cubic Ra2NiCl6 (Fm-3m, No. 225) by r²SCAN+U+rVV10 -> average Bader charge of Ra 1.67 e, average Bader charge of Ni 1.14 e, average Bader charge of Cl -0.75 e
LaRh (P63/mmc) by r2SCAN -> average Bader charge of La 1.31 e, average Bader charge of Rh -1.31 e
tetragonal RhIrPt (I4mm, No. 107) by r2SCAN -> average Bader charge of Rh 0.15 e, average Bader charge of Ir 0.03 e, average Bader charge of Pt -0.18 e
C10H8N8 (P-1) by r²SCAN+rVV10 -> average Bader charge of C 0.65 e, average Bader charge of H 0.20 e, average Bader charge of N -1.02 e
orthorhombic Ag2Ga10Sn (Fmmm, No. 69) by r2SCAN -> average Bader charge of Ag -0.22 e, average Bader charge of Ga 0.03 e, average Bader charge of Sn 0.16 e
Ca3Pt7Zn2 (R-3m) by r2SCAN -> average Bader charge of Ca 1.45 e, average Bader charge of Pt -0.75 e, average Bader charge of Zn 0.45 e
trigonal Al2TeO6 (P321, No. 150) by r2SCAN -> average Bader charge of Al 2.60 e, average Bader charge of Te 3.50 e, average Bader charge of O -1.45 e
orthorhombic Tl5Nb2S4Cl9 (Immm, No. 71) by r²SCAN+rVV10 -> average Bader charge of Tl 0.76 e, average Bader charge of Nb 1.89 e, average Bader charge of S -0.38 e, average Bader charge of Cl -0.67 e
tetragonal Hf2ZrTaN (P4/mmm, No. 123) by r2SCAN -> average Bader charge of Hf 1.12 e, average Bader charge of Zr 1.21 e, average Bader charge of Ta -1.43 e, average Bader charge of N -2.03 e
triclinic CdB3O3(OH)5·H2O (P-1, No. 2) by r²SCAN+rVV10 -> average Bader charge of Cd 1.44 e, average Bader charge of H 0.63 e, average Bader charge of B 2.43 e, average Bader charge of O -1.46 e
orthorhombic Y3Ir2Ga7 (Cmmm, No. 65) by r2SCAN -> average Bader charge of Y 1.69 e, average Bader charge of Ir -1.73 e, average Bader charge of Ga -0.23 e
cubic SrOs4Sb12 (Im-3, No. 204) by r2SCAN -> average Bader charge of Sr 1.44 e, average Bader charge of Os -0.70 e, average Bader charge of Sb 0.11 e
rhombohedral Ni3PdO6 (R3, No. 146) by r²SCAN+U -> average Bader charge of Ni 1.43 e, average Bader charge of Pd 1.50 e, average Bader charge of O -0.97 e
trigonal Cs3Ag2PbCl9 (P-3m1, No. 164) by r²SCAN+rVV10 -> average Bader charge of Cs 0.88 e, average Bader charge of Ag 0.79 e, average Bader charge of Pb 1.43 e, average Bader charge of Cl -0.63 e
rhombohedral barium hexafluoronickelate(IV) (R-3m, No. 166) by r²SCAN+U -> average Bader charge of Ba 1.79 e, average Bader charge of Ni 1.89 e, average Bader charge of F -0.61 e
RbNiRhBr6 (P312) by r²SCAN+U+rVV10 -> average Bader charge of Rb 0.87 e, average Bader charge of Ni 1.02 e, average Bader charge of Rh 0.74 e, average Bader charge of Br -0.44 e
monoclinic AgS2IO8 (C2/m, No. 12) by r²SCAN+rVV10 -> average Bader charge of Ag 0.80 e, average Bader charge of S 4.00 e, average Bader charge of I 1.74 e, average Bader charge of O -1.32 e
orthorhombic SrPd2In3 (Cmcm, No. 63) by r2SCAN -> average Bader charge of Sr 1.36 e, average Bader charge of Pd -0.80 e, average Bader charge of In 0.08 e
monoclinic Zn3TeS2 (Cc, No. 9) by r2SCAN -> average Bader charge of Zn 0.85 e, average Bader charge of Te -0.62 e, average Bader charge of S -0.96 e
tetragonal V2WRu3 (P4/mmm, No. 123) by r2SCAN -> average Bader charge of V 1.13 e, average Bader charge of W 0.59 e, average Bader charge of Ru -0.95 e
cubic VCoCuAl (F-43m, No. 216) by r2SCAN -> average Bader charge of V 0.99 e, average Bader charge of Co -1.59 e, average Bader charge of Cu -1.10 e, average Bader charge of Al 1.70 e
orthorhombic Ni8Ga2B (Immm, No. 71) by r2SCAN -> average Bader charge of Ni -0.08 e, average Bader charge of Ga 0.39 e, average Bader charge of B -0.13 e
Zr6As2O (C2/m) by r2SCAN -> average Bader charge of Zr 0.88 e, average Bader charge of As -1.88 e, average Bader charge of O -1.48 e
tetragonal RhPt6Al (P4/mmm, No. 123) by r2SCAN -> average Bader charge of Rh 0.31 e, average Bader charge of Pt -0.42 e, average Bader charge of Al 2.20 e